First-principles data

compound, system, theory, remark, result
single Cu adatom on the Ru(0001) surface alloy with 25 at.% Ga in the outermost layer, -, DFT (PBEsol), the added element's arrangement is assumed, "minimum adatom–Ru distance in the ground-state adsorption geometry 2.52 Å; adsorption height at the most stable site, measured from the clean surface's topmost atom 1.73 Å; net Bader charge at the lowest-energy adsorption site 0.04 e; absolute Hirshfeld spin moment of the adatom at its most stable site 0.00 μ_B"
free-standing θ-Al₂O₃(001) slab (C2/m) with 6 cation layers, "indexed on a 11.8 × 2.9 × 5.6 Å cell, 2×1 cell, with 1 × (O replaced by 2 F) on each face per 34 Å² cell", r2SCAN+rVV10, not checked against measurements; the k-mesh can miss a band edge, "electron affinity E_vac − E_C (bulk E_C, avg. of both faces) 3.02 eV"
the reaction MoO(CH3)Cl3* + H* → MoOCl3* + CH4* on Mo(110), -, harmonic transition-state theory on rev-vdW-DF2, "this method missed its lab check on barriers; only an estimate, as no saddle converged; a reactant or product has no intact minimum", log10 of the reverse reaction rate per site in s⁻¹ at unit coverages and 300 °C 1.5
"TiO₂ (anatase, 8 f.u.) with Y on 1 of the Ti sites and Cl on 1 of the O sites", "lowest arrangement found, stress-free, space group Cm, the ideal anatase cell's axes a ≤ b, single domain at 0 K and fixed strain", r2SCAN+rVV10 with PBEsol's Born charges and ε∞, "this method missed its lab check; a very soft mode makes the permittivity uncertain along one axis; functionals disagree over twofold along one direction; functionals give different space groups; the cell is polar, so this may be a frozen ferroelectric's response", lowest principal static dielectric constant 23.8; middle principal value of the diagonalised static permittivity tensor 43.7; maximum principal static relative permittivity 210